reaction CH3CH2I* → C2H5* + I* on Ru(0001) precovered with 0.6 p-cymene per nm², 1.59 nm² cell, cymene: p-cymene by rev-vdW-DF2 (remark: this method missed its lab check on clean surfaces' barriers; the clean surface's cell may differ in width) -> E_TS(covered) − E_TS(clean), both relative to the gas phase 0.40 eV
CH3OH* → CH3* + OH* step on acac-precovered Rh(211) (1.7 acac nm⁻²), 1.78 nm² cell, acac: acetylacetonate by rev-vdW-DF2 (remark: this method missed its lab check on clean surfaces' barriers; the clean surface's cell may differ in width) -> E_TS(covered) − E_TS(clean), both relative to the gas phase 0.01 eV
reaction MoO2(acac)2* → MoO(acac)2* + O* on Mo(110) precovered with 9.1 NH per nm², 1.75 nm² cell, acac: acetylacetonate by rev-vdW-DF2 (remark: this method missed its lab check on clean surfaces' barriers; the layer has a lower arrangement that the search missed; the barrier may be too high, as the path starts above the reactants' lowest state; the layer rearranges into a higher form than its reference, and a lower one may exist; it binds differently on the clean surface) -> E_TS(covered) − E_TS(clean), both relative to the gas phase 3.34 eV
HCOOH* dissociation into HCOO* + H* on the Ir(111) surface at an acac coverage of 1.9 nm⁻², 1.61 nm² cell, acac: acetylacetonate by RPBE//rev-vdW-DF2 (remark: the clean surface's cell may differ in width) -> E_TS(covered) − E_TS(clean), both relative to the gas phase -0.10 eV
reaction AlH3(N(CH3)3)* → AlH3* + N(CH3)3* on Al/Rh-terminated RhAl(110) precovered with 15.8 Rh per nm², surface cell area 1.01 nm² by r2SCAN+rVV10//rev-vdW-DF2 (remark: the same calculation in rev-vdW-DF2 missed its lab check on clean surfaces' barriers; only an estimate, as no saddle converged; the clean surface's value is doubtful) -> E_TS(covered) − E_TS(clean), both relative to the gas phase 0.25 eV
splitting of surface-bound WOCl4 into adsorbed WOCl3 and one chlorine adatom on the silicon-terminated (112) face of tetragonal WSi2 precovered with 5.6 iodine atoms per square nanometer, surface cell area 1.24 nm² by RPBE//rev-vdW-DF2 (remark: the layer has a lower arrangement that the search missed; the barrier may be too high, as the path starts above the reactants' lowest state; the saddle has no imaginary mode on a rigid slab; the surface itself rearranges; the layer rearranges into a higher form than its reference, and a lower one may exist; may include a further rebuilding of the surface; it binds differently on the clean surface; the clean surface's value is doubtful) -> E_TS(covered) − E_TS(clean), both relative to the gas phase 2.69 eV
elementary step Si2H6* → SiH3SiH2* + H* on the Co/Si-terminated CoSi(100) surface precovered by 3.2 Me-amd nm⁻², 1.56 nm² cell, Me-amd: N,N'-dimethylacetamidinate by optB88-vdW//rev-vdW-DF2 (remark: the same calculation in rev-vdW-DF2 missed its lab check on clean surfaces' barriers; the layer has a lower arrangement that the search missed; the clean surface's cell may differ in width) -> E_TS(covered) − E_TS(clean), both relative to the gas phase 1.15 eV
elementary step SiCl4* → SiCl3* + Cl* on δ-phase Ni2Si(100) in the b < a < c axis setting (Ni termination) with Si pre-adsorbed at 15.3 per nm², surface cell area 1.05 nm² by optB88-vdW//rev-vdW-DF2 (remark: the same calculation in rev-vdW-DF2 missed its lab check on clean surfaces' barriers; it binds differently on the clean surface; the clean surface's value is doubtful) -> E_TS(covered) − E_TS(clean), both relative to the gas phase 0.65 eV